With rev-vdW-DF2, we obtain for demicheleite-(I) (BiSI) (Pnma) a mean electron effective mass of 0.33 m_e.
With GGA-PBEsol, we obtain for inverse spinel Mg2TiO4 (Imma) (+3% biaxial strain in the (010) plane, other dimensions held) a mean electron effective mass of 1.36 m_e.
With r2SCAN-L, we obtain for COS (R3m) (at 4.5 GPa) a mean electron effective mass of 1.49 m_e.
Calculations on NaNbO3 (#99) (shear strain of +3.6% between the [001] and [110] directions) with GGA-PBEsol yield a mean electron effective mass of 0.48 m_e.
With GGA-PBEsol, we obtain for AgAlSTe (#5) (atomic ordering with C2 symmetry) a mean electron effective mass of 0.17 m_e.
Calculations on ZrHfSnS6 (#156) with rev-vdW-DF2 yield a mean electron effective mass of 0.54 m_e.
With r²SCAN, we obtain for BiVO4 (#63) a mean electron effective mass of 1.02 m_e.
With HSE, we obtain for HgCoC4N4Se4 (#82) (+1.6% equibiaxial strain in (001)) a mean electron effective mass of 5.78 m_e.
Calculations on C18H4F4N4S4 (P-1) (at 1.5 GPa) with DFT-LDA (remark: doubtful) yield a mean electron effective mass of 1.84 m_e.
Calculations on Si2CN4 (#41) (under uniaxial strain of +1% in the [010] direction, other dimensions fixed) with GFN1-xTB (tight binding) yield a mean electron effective mass of 1.57 m_e.
With HLE16, we obtain for AlPGeS (#156) (at the lattice parameters of AlPSiS) a mean electron effective mass of 0.74 m_e.
With r²SCAN, we obtain for Ga2TeSe2 (#1) (-2.4% equibiaxial strain in (001)) a mean electron effective mass of 0.29 m_e.
With HSE, we obtain for MgCd3Se3Te (Amm2) a mean electron effective mass of 0.14 m_e.
With r²SCAN, we obtain for double perovskite Ca2LaNbO6 a mean electron effective mass of 1.17 m_e.
With r2SCAN+D3(BJ), we obtain for C4H4N6S5 (P21/c) a mean electron effective mass of 2.76 m_e.
With r²SCAN, we obtain for MgCd4S3Te2 (#160) a mean electron effective mass of 0.16 m_e.
With r2SCAN+rVV10, we obtain for Pb3O4 (#55) a mean electron effective mass of 0.54 m_e.
Calculations on C2H6Cl5TaSe (Cmc21) with rVV10 (remark: doubtful) yield a mean electron effective mass of 4.29 m_e.
With GGA-PBEsol, we obtain for LiLa2FeO6 (#148) (remark: not the ground state) a mean electron effective mass of 1.09 m_e.
With r²SCAN, we obtain for CsK2Cu3C6 (C2/m) a mean electron effective mass of 0.48 m_e.
Calculations on Sr3Pb5O8 (#107) with HSE yield a mean electron effective mass of 0.82 m_e.
Calculations on C6H8Ga2O4 (#2) with HSE06+D3(BJ) yield a mean electron effective mass of 0.67 m_e.
With r2SCAN+D3(BJ), we obtain for 1T-HfSe2 a mean electron effective mass of 0.49 m_e.
Calculations on AuInGeSe2S2 (#5) (-1.6% strain applied along the [100] axis) with GLLB-SC yield a mean electron effective mass of 0.15 m_e.